RPBE run on Co2PdIrGe4 (space group #6) finished: theoretical energy band gap = 0.00 eV
PET-MAD-S 1.6 (machine-learned potential) run on PbTaS2 (space group #194), -1.6% (0001) biaxial strain finished: cell volume per atom = 21.4 Å³/atom
MACE-MPA-0 (machine-learned potential) run on ordered Cd0.5Zn0.5MnSe2 (space group #6), +1.5% (100) biaxial strain finished: cell volume per atom = 27.0 Å³/atom
DFT (r2SCAN) run on PbPtSeTe (space group #123) finished: ρ = 10.21 g cm⁻³, average distance from each atom to its closest neighbor = 2.885 Å, a-axis lattice constant = 4.079 Å, unit-cell edge length c = 5.953 Å, average Pb-site bond length (6 nearest neighbors) = 2.915 Å